Computed values

Compound, Case, Method, Remark, Activation barrier (from the adsorbed state) [eV]
α-cristobalite SiO2(101) with 4.9 single silanols per nm², "reaction O-AlMeCl* + OH → O-AlCl(OH)* + Me (ligand's substitution by a radical; following O-H* + AlMe2Cl → O-AlMeCl* + CH4; the grafted Al is bonded to one O and one OH of the surface), 1.63 nm² cell", ωB97M-V//r2SCAN+rVV10 with a CCSD(T) cluster correction, not checked against measurements; a barrierless path may exist; the saddle may be that of another motion; the surface has already gained unpaired spins, 0.25